Simulation summary

compound; space group; case; method; remark; result
SiC; No. 216; tensile loading in the [211] direction, uniaxial stress state; r2SCAN meta-GGA; -; "ΔV/V0 at 1% tensile strain 0.7 %; ΔV/V0 at 2.5% tensile strain 1.8 %; ΔV/V0 at 5% tensile strain 3.7 %; ΔV/V0 at 7.5% tensile strain 5.8 %; ΔV/V0 at 10% tensile strain 7.7 %; ΔV/V0 at 12.5% tensile strain 9.8 %"
ZrN (zirconium nitride); No. 225; under equibiaxial tensile strain in the (111) plane, relaxed along the normal; r2SCAN meta-GGA; -; "volumetric strain under a biaxial strain of 0.8% 0.9 %; volumetric strain under a biaxial strain of 2% 2.4 %; volumetric strain under a biaxial strain of 4% 4.9 %; volumetric strain under a biaxial strain of 6% 7.5 %; volumetric strain under a biaxial strain of 8% 10.2 %; volumetric strain under a biaxial strain of 10% 12.8 %"
InP (indium phosphide); No. 216; periodically ordered alloy containing 1 Cd_In per 8 In lattice sites, F-43m In7CdP8 cell, zero net charge, (111)[11-2] shear deformation with all other strains free to relax; r2SCAN meta-GGA; -; "volumetric strain at a shear strain of 21% -1.5 %; volumetric strain at a shear strain of 24.5% -2.1 %; volumetric strain at a shear strain of 28% -2.8 %; volumetric strain at a shear strain of 31.5% -3.5 %; volumetric strain at a shear strain of 35% -4.3 %; volumetric strain at a shear strain of 38.5% -5.2 %"
GaSb (gallium antimonide); No. 216; under (111)[11-2] shear, all other stress components relaxed; r2SCAN meta-GGA; -; "volumetric strain at a shear strain of 21% -0.8 %; volumetric strain at a shear strain of 24.5% -1.3 %; volumetric strain at a shear strain of 28% -1.8 %; volumetric strain at a shear strain of 31.5% -2.5 %; volumetric strain at a shear strain of 35% -3.3 %"
NiAl; Pm-3m; under a constant hydrostatic pressure of 8 GPa, in tension along [100], other stresses relaxed, stress and strain counted from the hydrostatic state; r2SCAN meta-GGA; past the first instability in r2SCAN; ΔV/V0 at 37.5% tensile strain 9.6 %
AlAs (aluminum arsenide); No. 216; under uniaxial strain perpendicular to (100), in-plane lattice parameters fixed; r2SCAN meta-GGA; -; "ΔV/V0 at 1.2% tensile strain 1.2 %; ΔV/V0 at 3% tensile strain 3.0 %; ΔV/V0 at 6% tensile strain 6.0 %; ΔV/V0 at 9% tensile strain 9.0 %; ΔV/V0 at 12% tensile strain 12.0 %; ΔV/V0 at 15% tensile strain 15.0 %"
GaAs (gallium arsenide); No. 216; periodically ordered alloy containing 1 Mn_Ga per 8 Ga lattice sites, charge-neutral Ga7MnAs8 cell with F-43m symmetry, under [111] uniaxial tensile stress, remaining stresses zero; r2SCAN meta-GGA; -; "ΔV/V0 at 1% tensile strain 0.5 %; ΔV/V0 at 2.5% tensile strain 1.3 %; ΔV/V0 at 5% tensile strain 2.7 %; ΔV/V0 at 7.5% tensile strain 4.3 %; ΔV/V0 at 10% tensile strain 6.0 %; ΔV/V0 at 12.5% tensile strain 7.9 %"
GeTe; R3m; polar rhombohedral structure, in biaxial tension in (0001), equal strains in the plane, free along its normal; r2SCAN meta-GGA; past the first instability in r2SCAN; "volumetric strain under a biaxial strain of 4% 4.0 %; volumetric strain under a biaxial strain of 6% 6.2 %; volumetric strain under a biaxial strain of 8% 8.4 %; volumetric strain under a biaxial strain of 10% 10.7 %; volumetric strain under a biaxial strain of 12% 12.8 %; volumetric strain under a biaxial strain of 14% 13.4 %"
Os; No. 194; under (0001)[1-100] shear, all other stress components relaxed; r2SCAN meta-GGA; -; "volumetric strain at a shear strain of 1.4% 0.0 %; volumetric strain at a shear strain of 3.5% 0.1 %; volumetric strain at a shear strain of 7% 0.3 %; volumetric strain at a shear strain of 10.5% 0.7 %; volumetric strain at a shear strain of 12.2% 0.9 %; volumetric strain at a shear strain of 14% 1.1 %"
intermetallic TiAl3; No. 139; D022 structure, [100] tensile loading, all other stress components relaxed to zero; r2SCAN meta-GGA; -; "ΔV/V0 at 1% tensile strain 0.5 %; ΔV/V0 at 2.5% tensile strain 1.2 %; ΔV/V0 at 5% tensile strain 2.5 %; ΔV/V0 at 7.5% tensile strain 4.0 %; ΔV/V0 at 10% tensile strain 5.5 %; ΔV/V0 at 12.5% tensile strain 6.6 %"
Sb2Te3; R-3m; tetradymite structure, in tension along [10-10], other stresses relaxed; r²SCAN+rVV10; -; "ΔV/V0 at 1% tensile strain 0.4 %; ΔV/V0 at 2.5% tensile strain 0.9 %; ΔV/V0 at 5% tensile strain 1.5 %"
Ru; No. 225; under (110)[1-10] shear, all other stress components relaxed; r2SCAN meta-GGA; -; "volumetric strain at a shear strain of 1.4% 0.0 %; volumetric strain at a shear strain of 3.5% 0.0 %; volumetric strain at a shear strain of 7% 0.2 %; volumetric strain at a shear strain of 10.5% 0.4 %"
RuSi; Pm-3m; in biaxial tension in (100), equal strains in the plane, free along its normal; r2SCAN meta-GGA; -; "volumetric strain under a biaxial strain of 0.8% 1.2 %; volumetric strain under a biaxial strain of 2% 3.0 %; volumetric strain under a biaxial strain of 4% 6.2 %; volumetric strain under a biaxial strain of 6% 9.5 %"
intermetallic TiAl; No. 123; L1_0 structure, uniaxial compression along [100], other stresses relaxed; r2SCAN meta-GGA; run without spin, though a magnetic state lies lower at the highest stress; "(V − V0)/V0 at 0.8% strain in compression -0.3 %; (V − V0)/V0 at 2% strain in compression -0.6 %; (V − V0)/V0 at 4% strain in compression -1.1 %; (V − V0)/V0 at 6% strain in compression -1.6 %; (V − V0)/V0 at 8% strain in compression -2.1 %; (V − V0)/V0 at 10% strain in compression -2.4 %"
PtAl2; Fm-3m; fluorite-type structure, under a constant hydrostatic pressure of 8 GPa, in tension along [111], other stresses relaxed, stress and strain counted from the hydrostatic state; r2SCAN meta-GGA; past the first instability in r2SCAN; "ΔV/V0 at 10% tensile strain 2.0 %; ΔV/V0 at 12.5% tensile strain 2.3 %; ΔV/V0 at 15% tensile strain 2.7 %; ΔV/V0 at 17.5% tensile strain 3.1 %; ΔV/V0 at 18.8% tensile strain 3.3 %; ΔV/V0 at 20% tensile strain 3.4 %"
BeSe (beryllium selenide); No. 216; under (111)[-1-12] shear, all other stress components relaxed; r2SCAN meta-GGA; -; "volumetric strain at a shear strain of 21% 0.4 %; volumetric strain at a shear strain of 24.5% 0.8 %; volumetric strain at a shear strain of 28% 1.4 %; volumetric strain at a shear strain of 29.8% 2.0 %; volumetric strain at a shear strain of 30.6% 2.4 %; volumetric strain at a shear strain of 31.5% 3.9 %"
VSi2 (vanadium silicide); No. 180; C40 structure, (11-21)[-12-1-3] shear, all other stress components relaxed; r2SCAN meta-GGA; -; "volumetric strain at a shear strain of 21% 4.1 %; volumetric strain at a shear strain of 22.8% 4.8 %; volumetric strain at a shear strain of 24.5% 5.8 %"
Mo; Im-3m; ordered alloy with Ru on 1 of 16 Mo sites, neutral Mo15Ru cell of symmetry Pm-3m, in tension along [100], other stresses relaxed; r2SCAN meta-GGA; -; "ΔV/V0 at 1% tensile strain 0.5 %; ΔV/V0 at 2.5% tensile strain 1.2 %; ΔV/V0 at 5% tensile strain 2.4 %; ΔV/V0 at 7.5% tensile strain 3.4 %; ΔV/V0 at 10% tensile strain 4.3 %; ΔV/V0 at 11.2% tensile strain 4.6 %"
intermetallic Ru2Al3; No. 139; Os2Al3-type crystal, [100] shear loading on (010), cell otherwise free to relax; r2SCAN meta-GGA; -; "volumetric strain at a shear strain of 1.4% 0.0 %; volumetric strain at a shear strain of 3.5% 0.1 %; volumetric strain at a shear strain of 7% 0.4 %; volumetric strain at a shear strain of 10.5% 1.0 %; volumetric strain at a shear strain of 14% 1.7 %; volumetric strain at a shear strain of 17.5% 2.7 %"